DFT results

Q: What does PBEsol ΔSCF on r2SCAN+rVV10 geometries give for a Sn atom (in C8H25N4Sn; bonded to 4 N, and to 2 O of the surface) of reacted Sn(NMe2)4 (turned into C8H25N4Sn (with H from the slab, on Hf and O)) on HfO2(-111) (monoclinic, hydroxylated, 2.3 terminal OH + 2.3 bridging OH + 2.3 H2O per nm²) (areal coverage of 0.76 per square nanometer) (remark: not checked against measurements; other products may be lower)?
A: The ΔE_B(Sn 3d5/2) relative to Sn bonded to 4 N in gas-phase TDMASn is -0.33 eV.

Q: What does HSE06 ΔSCF on r2SCAN+rVV10 geometries give for a Sn atom (in a molecule with no bond to the surface; bonded to 4 N) of intact adsorbed Sn(NMe2)4 on α-cristobalite SiO2(101) with 2.4 OSiMe3 and 2.4 OH per nm² (coverage 0.61 per nm²) (remark: not checked against measurements; one of several forms of this termination; at best metastable, as a reacted form is lower)?
A: The ΔE_B(Sn 3d5/2) relative to Sn bonded to 4 N in gas-phase TDMASn is -0.27 eV.